DFT results

[r2SCAN+rVV10] Co2Ge3(010) surface in C2/c, monoclinic, thickness t = 4.9 Å: work function φ = 4.78 eV
[DFT-r2SCAN] Hg3Zn2Se2Te3 in Cm, (010) surface, 6.5 Å film: surface formation energy = 0.21 J/m²
[DFT-r2SCAN] Fr2GeP2 in Ibam, neutral P vacancy, 30-atom cell, from the pure elements: ΔE_f = 1.80 eV
[DFT-PBEsol] CeCu2Mg(10-10) surface in P63/mmc, hexagonal, thickness t = 11.8 Å: surface formation energy = 1.57 J/m²
[DFT-HSE06] GaPt2Sc2, (100) film, slab thickness of about 8 Å, surface indexed in the ordered cell: mean density of states in a window of roughly ±0.2 eV centred on E_F = 0.523 states/eV per atom
[DFT (LDA)] Cr3Te8Ti in R-3m, rhombohedral, sheet, number of layers: 1: mean density of states in a window of roughly ±0.2 eV centred on E_F = 0.518 states/eV per atom, spin polarization near the Fermi level = 54.74 %, largest local magnetic moment (spin contribution) = 2.679 Bohr magnetons
[DFT-r2SCAN] As2MgPd4 in P1, triclinic, neutral palladium interstitial, calculated in a cell of 28 atoms: mean density of states in a window of roughly ±0.4 eV centred on E_F = 0.335 states/eV per atom
[DFT-r2SCAN] Al2IrTi in I-4m2, tetragonal: lattice parameter along the a axis = 3.903 angstrom, length of lattice vector c = 7.709 angstrom, calculated density = 8.316 g/cm³, nearest-neighbor distance averaged over all atoms = 2.743 angstrom, minimum interatomic distance = 2.743 angstrom